Calculated properties

| Formula | Space group | Case | Functional | Remark | e²Qq/h (¹⁴N) [MHz] |
|---|---|---|---|---|---|
| wurtzite AlN | - | pair made of Mg on the Al site and Be on the Al site (Mg_Al–Be_Al), charge -1, spin 1/2, about Cs symmetry, nucleus: N with 3 Al at 1.84 to 1.87 Å and 1 Mg at 2.01 Å, 3.38 Å from the atom with the most spin, mean of 2 alike | DD-PBE0 on HSE06 geometries | the sign means little, as η is near 1 | -0.48 |
| beta-Si3N4 | P63/m | Al on Si's site next to Si on N's site, charge +1, spin 1/2, on the N site with 3 Si at a mean 1.73 Å, about C1 symmetry, nucleus: N with 2 Si at 1.70 to 1.71 Å and 1 Al at 1.78 Å, 2.94 Å from the atom with the most spin | PBEsol on HSE06 geometries | this charge is never the stable one; the sign means little, as η is near 1 | 1.14 |